Computed values

Q: What does DFT-PBEsol give for Cs2SiCl6 (Fm-3m)?
A: The static dielectric constant κ is 5.5.